DFT results

## tetragonal ordered BeS0.5Se0.5 in P-4m2, under 3 GPa
r2SCAN results
dilatation ΔV/V: -3.152 %

## hexagonal AgCuRb2Te2 in P-6m2
r2SCAN results
ΔHf: -0.71 eV/atom

## orthorhombic Ti3W5 in Cmmm
PBEsol results
density of states N(E) averaged over approximately EF ± 0.2 eV: 1.206 states/eV per atom
polycrystalline shear modulus in the Voigt-Reuss-Hill approximation: 67.66 GPa
Hill Young's modulus EH: 185.0 GPa
ν (Hill average): 0.367
isotropic aggregate VP: 4.764 km s⁻¹
transverse elastic wave velocity in the polycrystal: 2.180 km s⁻¹

## tetragonal AsMgNa in P4/nmm
PBEsol results
isotropic average of the lattice thermal conductivity tensor at 300 K: 2.448 W m-1 K-1
lattice thermal conductivity κ⊥ (normal to c) at 300 K: 2.885 W m-1 K-1
κph ∥ c at 300 K: 1.574 W m-1 K-1
isotropic average of the lattice thermal conductivity tensor at 300 K in the absence of isotopic disorder: 2.498 W m-1 K-1

## rhombohedral ordered In0.2Ga0.8P0.4As0.6 in R3m
PET-MAD-S 1.6 (machine-learned potential) results
remark: without LO-TO splitting
highest phonon wavenumber at q = 0 (without LO–TO splitting): 367 cm-1

## Mg5S4Se in C2/m
PBEsol results
remark: doubtful
electron effective mass: 0.33 m0

## tetragonal AlBN2 in P-4m2, under biaxial strain of +0.75% in the (110) plane
BLYP results
atomic volume: 8.5 Å3/atom

## triclinic Sb2Se3 in P-1
rVV10 results
ρ: 5.050 g/cm³
mean nearest-neighbor separation: 2.650 Å
unit-cell edge length a: 6.628 Å
unit cell dimension b: 9.126 Å
lattice constant c: 10.80 Å
average distance from the Se site to its 2 nearest neighbors: 2.663 Å
experiment: Sb2Se3 (orthorhombic, Pnma): density = 5.81 g/cm³

## hexagonal AsNaZn in P-6m2
HSE06 results
ΔHf: -0.47 eV/atom

## MgPtCuGa in F-43m
HSE06 results
calculated electronic band gap: 0.00 eV

## orthorhombic B4Co2Ta in Immm
HSE06 results
ΔHf: -0.40 eV/atom

## monoclinic Hg3SSe2 in Cc
PBEsol results
ΔHf: -0.20 eV/atom

## monoclinic ordered BaLuAgSe0.5S2.5 in Cm
r2SCAN results
calculated direct gap Eg,dir: 1.401 eV

## monoclinic ordered CsK0.5Rb0.5AuP in Pm
HSE06 results
remark: doubtful: it includes the strain energy of another functional's geometry
energy relative to the composition-weighted average of CsRbAuP and CsKAuP in their P21/m forms: 0.765 meV atom⁻¹

## tetragonal AsGeRu2Y in I4mm
HSE03 results
calculated electronic band gap: 0.00 eV

## MgAg2 in C2/c
r2SCAN results
ΔHf: -0.14 eV/atom

## monoclinic AsBiCs2Ga2O in Cm
r2SCAN+rVV10 results
calculated electronic band gap: 0.68 eV

## cubic BaF6Ti in Fm-3m
LDA results
remark: doubtful
electron effective mass: 4.21 m0

## As2OS2 in P4/nmm
rVV10 results
calculated electronic band gap: 0.26 eV

## tetragonal BaN2Zr in I-42d
PBEsol results
ΔHf: -1.32 eV/atom

## monoclinic CO2 in C2, under biaxial strain of -1% in the (001) plane
HSE06 results
calculated direct gap Eg,dir: 10.12 eV

## cubic ordered GaP0.875As0.125 in F-43m
r2SCAN results
lowest zone-center optical phonon frequency (negative if imaginary): 76.91 cm-1
isotropic average of the lattice thermal conductivity tensor at 300 K: 56.17 W m-1 K-1
isotropic average of the lattice thermal conductivity tensor at 300 K in the absence of isotopic disorder: 59.19 W m-1 K-1

## Hf6N2O in P-31m, at 5 GPa
HISS results
atomic volume: 14.9 Å3/atom

## orthorhombic Au3Bi2Sn in Fmmm
r2SCAN+SOC results
atomic volume: 24.7 Å3/atom

## cubic AsPdSc in F-43m
SevenNet-l3i5+D3(BJ) (machine-learned potential) results
isotropic aggregate VP: 4.790 km s⁻¹
transverse elastic wave velocity in the polycrystal: 1.575 km s⁻¹
elastic Debye temperature θD: 199.6 K

## beta-GaSe, under 2 GPa
r2SCAN+D3(BJ) results
unit-cell edge length a: 3.714 Å
lattice constant c: 15.55 Å
ρ: 5.315 g/cm³
mean nearest-neighbor separation: 2.424 Å
minimum first-shell distance around Ga: 2.410 Å
maximum first-shell bond length around gallium: 2.439 Å
experiment: GaSe (hexagonal, P63/mmc) at ambient pressure: a = 3.755, c = 15.94 Å, density = 5.03 g/cm³

## hexagonal FrS2Sc in P63/mmc, at the lattice parameters of FrScSe2
PET-MAD-S 1.6 (machine-learned potential) results
remark: without LO-TO splitting
highest phonon wavenumber at q = 0 (without LO–TO splitting): 308 cm-1

## pyrite N2Pt
PBEsol results
atomic volume: 9.2 Å3/atom

## In3GaAlP5 in R3m
r2SCAN results
remark: without LO-TO splitting
highest phonon wavenumber at q = 0 (without LO–TO splitting): 445 cm-1

## monoclinic ClGaSe in P21/m
HSE06+D3 results
atomic volume: 27.9 Å3/atom

## orthorhombic AlNiTa in Imma, at the lattice parameters of TaAgAl
HSE06 results
remark: without LO-TO splitting
highest phonon wavenumber at q = 0 (without LO–TO splitting): 427 cm-1

## tetragonal AgAuSiTe4Zn in I-4
PBEsol results
incompressibility: 53 GPa